{"formula": "the reaction N2H4* → NH2NH* + H* on Ru(0001) precovered with 1.3 chd per nm²", "case": "1.59 nm² cell, chd: 1,3-cyclohexadiene", "xc": "rev-vdW-DF2", "remark": "this method missed its lab check on clean surfaces' barriers; the search may have missed a lower arrangement of the layer; any barrier to entering the layer is left out", "E_a,app (from the gas-phase reactant) [eV]": -0.60}
{"formula": "the reaction MoO2Br2* → MoO2Br* + Br* on Mo(321) precovered with 5.4 Al per nm²", "case": "1.11 nm² cell", "xc": "optB88-vdW//rev-vdW-DF2", "remark": "the same calculation in rev-vdW-DF2 missed its lab check on clean surfaces' barriers", "E_a,app (from the gas-phase reactant) [eV]": -5.11}
{"formula": "reaction Rh(hfac)(CO)2* → Rh(hfac)(CO)* + CO* on Rh(211) precovered with 5.6 NH per nm²", "case": "1.78 nm² cell, hfac: hexafluoroacetylacetonate", "xc": "RPBE//rev-vdW-DF2", "remark": "the top lies below the separated reactants or products", "E_a,app (from the gas-phase reactant) [eV]": -0.46}
{"formula": "reaction Ir(MeCp)(chd)* → Ir(chd)* + (MeCp)* on Ir(211) precovered with 1.6 (MeCp) per nm²", "case": "1.82 nm² cell, chd: 1,3-cyclohexadiene", "xc": "RPBE//rev-vdW-DF2", "remark": "the top lies below the separated reactants or products", "E_a,app (from the gas-phase reactant) [eV]": 0.63, "change in apparent activation energy relative to the clean surface, both measured from the gas phase [eV]": 1.84}